{"compound": "triclinic CeHf7O16(010)", "space_group": "P1, no. 1", "method": "r²SCAN", "remark": "may be polar", "γ_surf [J/m^2]": 1.5}
{"compound": "orthorhombic BiMn2O5", "space_group": "Pbam, no. 55", "system": "temperature: 300", "method": "Boltzmann equation in r²SCAN+U", "remark": "without scattering by spins", "r2SCAN+U direction-averaged lattice thermal conductivity κ_L at 300 K [W/(m·K)]": 5.25, "smallest principal value of the lattice thermal conductivity tensor at 300 K from the Boltzmann transport equation with r²SCAN+U [W/(m·K)]": 4.43, "lattice thermal conductivity anisotropy κ_max/κ_min at 300 K (r2SCAN+U, BTE)": 1.31}
{"compound": "rhombohedral SbSiTe3", "space_group": "R-3, no. 148", "method": "r²SCAN+rVV10", "net spin moment [μB per atom]": 0.0}
{"compound": "tetragonal Zn2Sn5As8", "space_group": "P-42m, no. 111", "method": "r²SCAN+rVV10", "mass density [g/cm³]": 5.60, "cohesive energy per atom [eV per atom]": 3.17}
{"compound": "orthorhombic Ni2InP(001)", "space_group": "Pmmn, no. 59", "system": "spin polarisation off", "method": "PBEsol", "γ_surf [J/m^2]": 1.0}
{"compound": "monoclinic Rb2PbCdBr4Cl2", "space_group": "P21/c, no. 14", "method": "r²SCAN+rVV10", "elastic shear modulus [GPa]": 10, "modulus of elasticity in tension [GPa]": 26}
{"compound": "Al2Ti2SiO9", "space_group": "C2/c", "system": "temperature: 300", "method": "HSE06", "highest principal lattice thermal conductivity at 300 K from the Peierls–Boltzmann equation with the HSE06 hybrid functional [W/(m·K)]": 4.10, "average isotopically pure lattice thermal conductivity at 300 K (BTE, HSE06) [W/(m·K)]": 3.51, "four-phonon scattering rate normalized to the total rate for heat-carrying phonons at 300 K (BTE at the HSE06 level) [%]": 18.8, "Λ_50 at 300 K (phonon BTE, HSE06) [nm]": 8.8, "κ_lat (a axis, 300 K, HSE06 BTE) [W/(m·K)]": 2.91, "lattice contribution to the thermal conductivity along b at 300 K (Boltzmann transport, HSE06 hybrid functional) [W/(m·K)]": 4.10}
{"compound": "rhombohedral LiMg4Pd4GeSb3", "space_group": "R3m, no. 160", "method": "r²SCAN+rVV10, for the best-conducting or the mean polarisation", "lowest plasmon energy for the most conductive or the average polarisation [eV]": 2.11}
{"compound": "tetragonal K5Sr2O2(001)", "space_group": "I-42m, no. 121", "system": "same facet, different termination", "method": "r²SCAN", "γ_surf [J/m^2]": 0.1}
{"compound": "orthorhombic magnesium telluromolybdate", "space_group": "P21212, no. 18", "method": "r²SCAN+rVV10", "mass density [g/cm³]": 4.91, "energy relative to competing phases [meV/atom]": 11, "cohesive energy per atom [eV per atom]": 5.10}
{"compound": "MgZn3S4", "space_group": "P-43m", "system": "temperature: 300", "method": "r²SCAN+rVV10", "lattice thermal conductivity κ_L in the c direction at 300 K from the phonon BTE with the r2SCAN functional [W/(m·K)]": 20.84}
{"compound": "triclinic Rb3As4OBr2Cl4F7", "space_group": "P1, no. 1", "method": "HSE06", "calculated smallest direct gap [eV]": 5.01, "calculated band gap with SOC [eV]": 4.95, "mass density [g/cm³]": 2.75, "energy relative to competing phases [meV/atom]": 22}
{"compound": "Cd2InPS2", "space_group": "Imm2", "system": "temperature: 300", "method": "Boltzmann equation in PET-MAD, on a structure that the potential relaxed and DFT didn't", "mean lattice thermal conductivity κ_L at 300 K (BTE, machine learning potential) [W/(m·K)]": 12.80, "MLIP-BTE lattice thermal conductivity κ_L in the best-conducting direction at 300 K [W/(m·K)]": 13.90, "Boltzmann-transport lattice thermal conductivity κ_l along the poorest-conducting direction at 300 K from a machine-learned force field [W/(m·K)]": 12.00, "κ_L,max/κ_L,min at 300 K (MLIP, BTE)": 1.16, "Tr(κ_L)/3 of the isotope-pure crystal at 300 K from the phonon Boltzmann equation with an ML interatomic potential [W/(m·K)]": 13.21, "MLIP-BTE average phonon linewidth normalized by frequency at 300 K [%]": 0.80}
{"compound": "orthorhombic Pt5Si3", "space_group": "Fmmm, no. 69", "method": "r²SCAN", "net spin moment [μB per atom]": 0.0}
{"compound": "cubic LaInSe2", "space_group": "Fd-3m, no. 227", "method": "HSE06", "calculated smallest direct gap [eV]": 1.87}
{"compound": "In5Pb2Te2", "space_group": "P4/nmm", "system": "compare: mixture", "method": "RPBE against the same mixture relaxed again", "RPBE formation energy with respect to the mixture of competing phases [meV/atom]": 32}